First-principles data

* AlGaMgTe$_4$ [C2, No. 5]: HSE06 computed band-gap energy 2.31 eV
* CdSe$_2$Te$_3$Zn$_4$ [R3m, No. 160], (11$\bar{2}$0) surface plane, 8.4 Å thin film: HSE06 computed minimum direct band gap 2.505 eV
* Mo$_3$S$_7$SeTa [P3m1, No. 156], P incorporated on the S sublattice (site 3 of 7), substituted fraction x = 1/28: r2SCAN electronic density of states near the Fermi level (within about 0.4 eV) 0.176 states/eV per atom
* AsClSr$_2$ [R$\bar{3}$m, No. 166], (11$\bar{2}$0) surface plane, 4.5 Å thin film: HSE06 computed minimum direct band gap 1.784 eV
* Pd$_7$V$_5$ [C2/m, No. 12]: HSE06 electronic density of states near the Fermi level (within about 0.4 eV) 0.686 states/eV per atom
* AlAu$_2$Ti$_5$ [I4/mmm, No. 139], (100) surface plane, 8.0 Å thin film: HSE06 computed band-gap energy 0.00 eV
* Al$_2$Ge$_2$O$_7$ [C2/c, No. 15]: HSE06@PBE computed band-gap energy 5.60 eV
* BaGa$_2$Ge$_2$ [I4/mmm, No. 139], (100) surface plane, 4.5 Å thin film: r2SCAN+D3(BJ)-ATM surface energy σ 0.73 J/m^2